* amorphous HfO2 with 6.7 OH per nm², N atom (bonded to 3 H, and to Hf of the surface) of intact adsorbed NH3, coverage 0.84 per nm²: r2SCAN+rVV10 (remark: one small patch, and a learned potential made the glass) smallest bonded N–H distance 1.01 angstrom, d_max(N–H) 1.02 angstrom, bond length between adsorbate N and surface Hf 2.42 angstrom, vertical offset Δz from the highest non-H atom of the pre-adsorption surface -1.4 angstrom
* NH2- and NH-covered beta-phase Si3N4(0001) (6.0 and 6.0 per nm², respectively), surface N atom (bonded to 2 H and Si, and to S of the adsorbate; donating an H bond to N; level with the adsorbate-free surface's top heavy atom) beside adsorbed atomic S, areal coverage of 0.67 per square nanometer: r2SCAN+rVV10 (remark: at best metastable, as a reacted form is lower) smallest bonded N–H distance 1.02 angstrom, d_max(N–H) 1.03 angstrom, N–Si bond length 1.82 angstrom, N–S bond length to the adsorbate 1.82 angstrom, donated H-bond length (H···N) 1.95 angstrom